{"compound": "NbTa4CN4", "space_group": "P3m1", "system": "substitutional molybdenum on the niobium site (Mo_Nb), 1 in 4", "method": "GGA-PBEsol", "substitutional energy [eV]": 0.36}
{"compound": "Mo3Al8 intermetallic", "space_group": "C2/m", "system": "substitutional lead on the aluminum site (Pb_Al) (site 4 of 4), 1 in 24", "method": "GGA-PBEsol", "substitutional energy [eV]": 2.91}
{"compound": "Zr5C3Sn2", "space_group": "C2/m", "system": "substitutional sulfur on the carbon site (S_C) (site 2 of 2), 1 in 9", "method": "DFT-LDA", "remark": "doubtful: it includes the strain energy of another functional's geometry", "substitutional energy [eV]": -0.93}
{"compound": "Na3AlF6 (trisodium hexafluoroaluminate)", "space_group": "P21/c", "system": "substitutional lead on the aluminum site (Pb_Al), 1 in 4", "method": "GGA-PBEsol", "remark": "doubtful: two programs disagree under PBEsol", "substitutional energy [eV]": 7.50}
{"compound": "YRuP", "space_group": "P-62m", "system": "Co substituting for Ru, 1 in 9", "method": "DFT-LDA", "remark": "doubtful: it includes the strain energy of another functional's geometry", "substitutional energy [eV]": 0.48}
{"compound": "Pd3Cu4 intermetallic", "space_group": "R-3", "system": "substitutional silver on the copper site (Ag_Cu) (next to 8 Cu), 1 in 16", "method": "r2SCAN meta-GGA", "substitutional energy [eV]": 0.07}
{"compound": "Hf3InN", "space_group": "Cmcm", "system": "Pb substituting for In, 1 in 6", "method": "HSE06 hybrid DFT", "substitutional energy [eV]": 0.43}
{"compound": "NbRh intermetallic", "space_group": "Pmma", "system": "substitutional nickel on the rhodium site (Ni_Rh) (site 2 of 2), 1 in 12", "method": "BEEF-vdW", "remark": "doubtful: it includes the strain energy of another functional's geometry", "substitutional energy [eV]": 0.58}
{"compound": "NbCo3Al2 intermetallic", "space_group": "P4/mmm", "system": "substitutional cadmium on the aluminum site (Cd_Al), 1 in 8", "method": "r2SCAN+rVV10", "substitutional energy [eV]": 2.93}
{"compound": "Pt4CuAl3 intermetallic", "space_group": "C2/m", "system": "substitutional gallium on the aluminum site (Ga_Al) (next to 4 Al and 8 Pt), 1 in 12", "method": "r2SCAN+SOC", "remark": "doubtful: it includes the strain energy of another functional's geometry", "substitutional energy [eV]": 1.04}
{"compound": "spinel GeCu2O4", "space_group": "I41/amd", "system": "P substituting for O, 1 in 16", "method": "r2SCAN meta-GGA", "substitutional energy [eV]": 4.25}
{"compound": "ZnV2O6 (zinc metavanadate)", "space_group": "C2", "system": "substitutional magnesium on the zinc site (Mg_Zn), 1 in 4", "method": "GGA-PBEsol", "remark": "doubtful: this method may have relaxed the cell to another structure than the given one", "substitutional energy [eV]": -2.90}